DFT results

Task: estimate the optB88-vdW result for Ag3Sb (Pmm2) (-2% uniaxial strain along [001]).
Answer: density of states within about 0.2 eV of the Fermi level 0.317 states/eV per atom, mean Fermi velocity 8.983 10⁵ m/s, energy relative to the unstrained cell 0.668 meV/atom and uniaxial stress, positive in tension -0.601 GPa

Task: estimate the SCAN result for Si₃Ge₂Sn (P3m1, No. 156) (+2% uniaxial strain along [1-100]).
Answer: density of states within about 0.2 eV of the Fermi level 0.046 states/eV per atom

Task: estimate the DFT-PBE result for BC8 germanium.
Answer: density of states within about 0.2 eV of the Fermi level 0.196 states/eV per atom

Task: estimate the RPBE result for AgAu₂Sn (F4̄3m, No. 216) (on the lattice of AgPd2Sn).
Answer: density of states within about 0.2 eV of the Fermi level 0.248 states/eV per atom and mean Fermi velocity 10.05 10⁵ m/s

Task: estimate the DFT (r2SCAN) result for CuAl₇ (C2/m, No. 12) (-3.6% biaxial strain in the (001) plane).
Answer: density of states within about 0.2 eV of the Fermi level 0.335 states/eV per atom and mean in-plane stress, positive in tension -7.328 GPa

Task: estimate the DFT (LDA) result for GaBAsSb (R3m, No. 160).
Answer: density of states within about 0.2 eV of the Fermi level 0.328 states/eV per atom and mean Fermi velocity 9.555 10⁵ m/s

Q: What does DFT-PBE give for ilmenite TiFeO₃ (+3% biaxial strain in the (0001) plane, other dimensions held)?
A: The density of states within about 0.2 eV of the Fermi level is 0.464 states/eV per atom, the spin polarisation near the Fermi level is -100 %, the largest spin moment on one atom is 3.550 μB, the energy relative to the unstrained cell is 24.07 meV/atom and the mean in-plane stress, positive in tension is 12.21 GPa.
Measurements on unstrained TiFeO3 (R-3) find an ordered moment of 4 μB (for Fe, approximate, neutron diffraction).

Task: estimate the rev-vdW-DF2 result for NbWSe2Te2 (P3m1) (+3% biaxial strain in the (0001) plane, other dimensions held).
Answer: density of states within about 0.2 eV of the Fermi level 0.572 states/eV per atom, energy relative to the unstrained cell 20.01 meV/atom and mean in-plane stress, positive in tension 4.453 GPa